r2SCAN meta-GGA gives Pb substituting for Li in LiIO3 [P3] (1 in 6) a lattice constant a of 5.592 Å, a lattice constant c of 5.452 Å, a mean distance from the doped site to its 6 nearest neighbours of 2.471 Å and a change in volume per atom of 12.19 %.

r2SCAN meta-GGA gives Li substituting for Zr in ZrS [P4/nmm] (25% Li) a lattice constant a of 3.643 Å, a lattice constant c of 5.346 Å, a mean distance from the doped site to its 6 nearest neighbours of 2.591 Å and a change in volume per atom of -1.442 %.

rVV10 predicts that As2Te5 [C2/m] has a lattice constant a of 14.24 Å, a lattice constant b of 4.135 Å and a lattice constant c of 9.604 Å.

r2SCAN meta-GGA predicts that Si on the N site (next to 4 Sc and 2 Y) in InN8Sc6Y [C2/m] (1/16 substitution) has a lattice constant a of 10.37 Å, a lattice constant b of 4.641 Å, a lattice constant c of 9.295 Å, a mean distance from the doped site to its 6 nearest neighbours of 2.508 Å and a change in volume per atom of 4.497 %.

r2SCAN meta-GGA predicts that Ba substituting for Fr in FrK2F3 [P-3m1] (1 in 9) has a lattice constant a of 3.974 Å, a lattice constant c of 9.686 Å, a mean distance from the doped site to its 6 nearest neighbours of 2.639 Å and a change in volume per atom of 0.151 %.

HSE06 hybrid DFT predicts that Pb6S3Se2Te [P-3m1] has a lattice constant a of 4.330 Å and a lattice constant c of 21.24 Å.

r2SCAN meta-GGA predicts that a sheet of PdGeSe4 has a lattice constant a of 3.636 Å, a lattice constant b of 6.277 Å and a height between the outermost atoms of 2.895 Å.

r2SCAN meta-GGA predicts that Sc on the Zr site in Ag3Zr2 [I4/mmm] (1/10 substitution) has a lattice constant a of 3.355 Å, a lattice constant c of 17.46 Å, a mean distance from the doped site to its 14 nearest neighbours of 3.205 Å and a change in volume per atom of -0.031 %.

GGA-PBEsol gives Zr substituting for V in V2CS [P63/mmc] (1 in 16) a lattice constant a of 3.099 Å, a lattice constant c of 10.75 Å, a mean distance from the doped site to its 3 nearest neighbours of 2.209 Å and a change in volume per atom of 2.550 %.

r2SCAN meta-GGA gives AuInZr [P63/mmc] a lattice constant a of 4.816 Å and a lattice constant c of 6.107 Å.

r2SCAN meta-GGA predicts that Ti4BiN2S [P-6m2] has a lattice constant a of 3.249 Å and a lattice constant c of 12.03 Å.

r2SCAN meta-GGA predicts that AlFe9Si6 [Amm2] (pair in the close arrangement) has a lattice constant a of 9.303 Å, a lattice constant b of 11.72 Å, a lattice constant c of 6.750 Å and a shortest distance between the two Al atoms of 2.611 Å.